First-principles data

GGA-PBEsol run on triclinic Al3Ga3N5P in #1 finished: electron effective mass m* = 0.21 mₑ
GGA-PBEsol run on tetragonal SiSn in #95, (001) surface plane, H-terminated 7.4 Å slab finished: ionisation energy = 5.3 eV
r2SCAN+D3(BJ) run on monoclinic diarsenic pentasulfide (As2S5) in #15 finished: a-axis lattice constant = 14.24 Å, unit cell dimension b = 8.634 Å, c lattice constant = 6.197 Å
HSE run on triclinic BeZnHg3Te5 in #1 finished: average nearest-neighbor distance around Hg (CN = 4) = 2.833 Å
r2SCAN+D4 run on SrAu2SiSe4 in I222 finished: E_form = -0.8 eV atom⁻¹
optB88-vdW run on rhombohedral CoNiCu2 in #166 finished: density of states within about 0.2 eV of the Fermi energy = 0.942 states/eV per atom, average electron speed at the Fermi level = 3.122 10⁵ m/s, near-EF spin polarization = -54.00 %, largest on-site spin moment = 1.476 Bohr magnetons
PBEsol+DMFT run on rhombohedral Fe3Ni in #166, (0001) surface plane, 4.8 Å slab finished: max. long-lived d moment (PM state) = 2.728 Bohr magnetons, largest instantaneous d-electron local moment = 2.869 Bohr magnetons
vdW-DF-C09 run on tetragonal Zr4CoGa in #124, (101) surface plane, 8.3 Å slab finished: density of states within about 0.2 eV of the Fermi energy = 1.278 states/eV per atom
GGA-PBEsol run on orthorhombic SrCu3O4 in #65, substitutional In on the Cu site (site 1 of 2), on 1 of 12 sublattice sites finished: substitution energy = -0.6 eV
LDA+U run on GeF2 in P212121, Bi substituting for Ge, 1 in 8 finished: net μ_spin per cell = 1 Bohr magnetons, largest on-site spin moment = 0.334 Bohr magnetons
HSE12s run on NiCu5Al6 in Cmmm, (010) surface, 18.5 Å film finished: calculated VBM–CBM gap = 0.0 eV
r²SCAN run on cubic Ti4CO3 in #221 finished: calculated density = 5.322 g/cc, mean NN distance = 2.141 Å, a-axis lattice constant = 4.281 Å, average nearest-neighbor distance around C (CN = 6) = 2.141 Å, average nearest-neighbor distance around O (CN = 6) = 2.141 Å